RaCuSi2O6 (I4/mmm, #139) / DFT-r2SCAN / calculated E_gap 1.94 eV
Zn3FeInO6 (R3m) / DFT-HSE06 / calculated E_gap 3.06 eV
CsSnI2Br perovskite (P4/mmm, #123) / DFT-HSE06 / calculated E_gap 0.47 eV; vs experiment: CsSnI2Br (phase not stated): optical gap = 1.37 eV (Tauc plot)
RbPbPS4 (Pnma, #62) / DFT-HSE06 / calculated E_gap 3.24 eV
Ni12Pd2Ge7 (P-6, #174) / DFT-r2SCAN / calculated E_gap 0.00 eV
CsSn3Br7 (C2/m, #12) / DFT-HSE06 / calculated E_gap 2.52 eV
VO2F (Pbcm, #57) / DFT-HSE06 / calculated E_gap 4.38 eV
CsLiSnO3 (P2_1/m, #11) / DFT-r2SCAN / calculated E_gap 3.13 eV
α-Sr3(PO4)2 (R-3m) / DFT-HSE06 / calculated E_gap 7.44 eV
Sc12FeAl3 (Cmmm, #65) / DFT-r2SCAN / calculated E_gap 0.00 eV
LiInSnSe4 (I-4, #82) / DFT-HSE06 / calculated E_gap 2.30 eV
Ba3PuSb2O9 (P-3m1, #164) / DFT-HSE06 / calculated E_gap 0.00 eV